Formula  Symmetry  Theory  Result
SmRhBi  Pnma  r²SCAN  NN Rh–Bi separation 2.73 angstrom; NN Sm–Rh separation 3.07 angstrom
MoTiFeO6  #102  r²SCAN+U  NN Mo–O separation 1.89 angstrom; NN Ti–O separation 1.94 angstrom; NN Fe–O separation 2.07 angstrom
NiNbZr  #11  r²SCAN  NN Nb–Ni separation 2.61 angstrom; NN Zr–Ni separation 2.71 angstrom
AcSiBr  #166  r²SCAN+rVV10  d_NN(Si–Si) 2.48 angstrom; NN Ac–Br separation 3.17 angstrom
Hf2FeNi9  P4/mmm  r²SCAN  NN Fe–Ni separation 2.47 angstrom; d_NN(Ni–Ni) 2.47 angstrom; NN Hf–Ni separation 2.58 angstrom
AlGaZnTeSe3  #1  r²SCAN+rVV10  NN Al–Se separation 2.40 angstrom; NN Ga–Se separation 2.42 angstrom; NN Zn–Se separation 2.46 angstrom; NN Ga–Te separation 2.60 angstrom
SrPtV2O8  P-3m1  r²SCAN  NN V–O separation 1.64 angstrom; NN Pt–O separation 1.97 angstrom; NN Sr–O separation 2.62 angstrom
ordered In2.5Ga0.5Sn2  #123  r²SCAN  NN Ga–Sn separation 2.96 angstrom; d_NN(In–In) 3.01 angstrom; NN In–Sn separation 3.22 angstrom